Simulation summary

compound; case; method; remark; result
unpassivated W(110) surface; reaction CCTBA → CO* + C11H10Co2O5* (dissociative adsorption), 1.13 nm² cell; r2SCAN+rVV10; not checked against measurements; "reaction energy (from the separated reactants to the product) -6.04 eV; reaction energy (from the separated reactants to the product, at the best site found) -8.98 eV"
reaction C2H2* → 2 CH* on Al/Cu-terminated θ-CuAl2(101); -; r2SCAN+rVV10//rev-vdW-DF2; not checked against measurements; reaction energy (each species adsorbed separately) 0.80 eV
loss of one H atom from adsorbed HCOOH to the Mo(321) surface, leaving HCOO* and H*, at a bromine precoverage of 6.3 atoms per nm²; 1.11 nm² cell; optB88-vdW//rev-vdW-DF2; not checked against measurements; reaction energy (each species adsorbed separately) -1.14 eV
otherwise unpassivated GaAs(110) surface; reaction CH3* + H* → CH4(g) (recombinative desorption) at two bonded surface atoms (Al-CH3 and As-H), 1.35 nm² cell; HSE06-D3(BJ)//r2SCAN+rVV10; not checked against measurements; "reaction energy (to the separated products) 0.18 eV; reaction energy (to the adsorbed products, before desorption) -0.07 eV; desorption energy of the gaseous product 0.25 eV"
elementary step AlH2Cl* → AlH2* + Cl* at the Al/Ru-terminated (110) surface of RuAl; -; r2SCAN+rVV10//rev-vdW-DF2; "this method puts whole depositions too far uphill; the slab's lower magnetic state isn't used"; reaction energy (each species adsorbed separately) 0.89 eV
Ta(CH3OH)(CH3O)4N* → Ta(CH3O)4N* + CH3OH* on TaN(10-11) (ε phase, N-term.); -; optB88-vdW//rev-vdW-DF2; this method puts whole depositions too far uphill; reaction energy (each species adsorbed separately) -1.02 eV
the reaction BH3* → BH2* + H* on Pt(111); -; optB88-vdW//rev-vdW-DF2; not checked against measurements; reaction energy (each species adsorbed separately) -0.13 eV
elementary step CH3CH2CCHCCHCH* → CH3CHCCHCCHCH* + H* at the Co/Si-terminated (110) surface of CoSi2; -; optB88-vdW//rev-vdW-DF2; not checked against measurements; reaction energy (each species adsorbed separately) 0.12 eV